Simulation summary

r2SCAN meta-GGA predicts that Ca4Ni2CuC5 (C2/m) has an unscreened intraband plasma energy of 2.34 eV, a minimum unscreened plasma energy over polarizations of 1.62 eV, a ħω of the lowest plasmon of 11.69 eV, a fraction of incident sunlight absorbed by an opaque specimen of 66 %, a visible light transmittance of a 10 nm film of 51 % and a width of the hyperbolic region of 0.00 eV.
r2SCAN meta-GGA predicts that ScNiRhPt intermetallic (#47) has an unscreened intraband plasma energy of 5.04 eV, a minimum unscreened plasma energy over polarizations of 4.80 eV, a ħω of the lowest plasmon of 11.73 eV, a fraction of incident sunlight absorbed by an opaque specimen of 41 %, a visible light transmittance of a 10 nm film of 18 % and a width of the hyperbolic region of 0.00 eV.